First-principles data

## amorphous InGaZnO4 of low density (4.75 g/cm³), O atom (bonded to 1 In, 1 Ga and 2 Zn; 3.41 Å from the defect) at interstitial H (charge +1; as a hydroxyl; nearest metals Zn at 2.4 Å, Ga at 2.5 Å, Zn at 2.7 Å, Zn at 3.3 Å and Zn at 3.3 Å)
r²SCAN results
remark: such values missed their lab check; a learned potential made the glass; includes a lasting rearrangement of the glass
nuclear quadrupole coupling constant C_Q of ¹⁷O: -1.70 MHz
EFG tensor asymmetry: 0.87

## non-crystalline In-Zn oxide of metal composition In:Zn = 1:1, O atom (bonded to 3 In and 1 Zn; 3.69 Å from the defect) at an O vacancy (charge 0; the missing O was bonded to 2 In and 1 Zn; nearest metals Zn at 1.7 Å, In at 1.7 Å, In at 2.1 Å, In at 3.2 Å and In at 3.4 Å)
HSE06 on r2SCAN geometries results
remark: such values missed their lab check; a learned potential made the glass; the sign means little, as η is near 1
nuclear quadrupole coupling constant C_Q of ¹⁷O: 1.98 MHz